DFT results

| crystal | symmetry | system | method | result |
|---|---|---|---|---|
| (001)-oriented orthorhombic Mg2ZnO3 surface | Immm, #71 | 13.6 Å thick layer | DFT (PBEsol) | ionization potential 4.42 eV |
| monoclinic Al6P3SbAs2 | C2, #5 | - | DFT (PBE) | average volume per atom 23.1 Å³/atom |
| (11-20)-oriented CuPt-ordered InAs0.5Sb0.5 surface | - | 4.5 Å thick layer | DFT (PBEsol) | electron affinity χ 3.70 eV |
| tetragonal Ta2Nb2CuAgAl10 | I4/mmm, #139 | neutral Nb vacancy, 32-site supercell, all Δμ = 0 relative to the elemental phases | DFT (PBE) | formation energy E_f 1.38 eV |